Task: estimate the r²SCAN result for trigonal Co2AlSi2 (space group P-3m1) (T = 600 K).
Answer: cubic force at classical thermal amplitudes (% of harmonic) 21, four-phonon share of heat-carrying phonon scattering in per cent 8 and coherence contribution to lattice thermal conductivity in percent 4

Task: estimate the r²SCAN result for monoclinic Ca2LuRuO6 (space group P21/c) (T = 300 K).
Answer: cubic force at classical thermal amplitudes (% of harmonic) 16, four-phonon share of heat-carrying phonon scattering in per cent 9 and coherence contribution to lattice thermal conductivity in percent 11